AuSn2Sb (R-3m, No. 166) by PET-OMat-S (machine-learned potential) → shear modulus (Hill average) 25.82 GPa, Young's modulus (Hill average) 67.08 GPa, elastic constant C11 91.01 GPa, elastic constant C12 38.91 GPa, elastic constant C13 40.69 GPa, elastic constant C33 78.49 GPa
Hf3Cu2Ag (Cmm2, No. 35) by PET-MAD-S 1.6 (machine-learned potential) → shear modulus (Hill average) 49.68 GPa, Young's modulus (Hill average) 131.0 GPa, highest zone-centre vibration of the computed cell 178.1 cm⁻¹, energy of mixing from HfCu and HfAg in the P4/nmm structure 23.45 meV/atom, Poisson's ratio (Hill average) 0.319, longitudinal speed of sound in a polycrystal 3.929 km/s
Mn2RuAl3 (P4/mmm, No. 123) by DFT (r2SCAN) (remark: doubtful) → shear modulus (Hill average) 88.77 GPa, Young's modulus (Hill average) 217.6 GPa, elastic constant C11 204.6 GPa, elastic constant C12 106.9 GPa, elastic constant C13 86.30 GPa, elastic constant C33 220.4 GPa
In2Ga4AsP3Sb2 (C2, No. 5) by PET-OMat-S+D3(BJ) (machine-learned potential) → shear modulus (Hill average) 27.79 GPa, Young's modulus (Hill average) 72.18 GPa, Poisson's ratio (Hill average) 0.299, Vickers hardness (empirical estimate) 4.196 GPa, longitudinal speed of sound in a polycrystal 4.370 km/s, transverse speed of sound in a polycrystal 2.341 km/s
ScTiFe2Re2 (Imm2, No. 44) by MACE-MPA-0 (machine-learned potential) → shear modulus (Hill average) 71.94 GPa, Young's modulus (Hill average) 190.9 GPa, highest zone-centre vibration of the computed cell 305.9 cm⁻¹, Poisson's ratio (Hill average) 0.327, longitudinal speed of sound in a polycrystal 5.196 km/s, transverse speed of sound in a polycrystal 2.634 km/s
CdRhNiTl (F-43m) by MACE-MPA-0 (machine-learned potential) → shear modulus (Hill average) 27.82 GPa, Young's modulus (Hill average) 77.48 GPa, elastic constant C11 132.7 GPa, elastic constant C12 114.2 GPa, elastic constant C44 55.77 GPa, Poisson's ratio (Hill average) 0.393
ordered Cs1.5Rb0.5Se (P-4m2, No. 115) by PET-MAD-S 1.6 (machine-learned potential) → shear modulus (Hill average) 5.25 GPa, Young's modulus (Hill average) 13.89 GPa, elastic constant C11 20.26 GPa, elastic constant C12 11.31 GPa, elastic constant C13 7.88 GPa, elastic constant C33 23.31 GPa
Na2SrPbCl6 (R3) by PET-OMat-S (machine-learned potential) → shear modulus (Hill average) 9.00 GPa, Young's modulus (Hill average) 23.69 GPa, elastic constant C11 33.56 GPa, elastic constant C12 16.29 GPa, elastic constant C13 16.26 GPa, elastic constant C33 28.94 GPa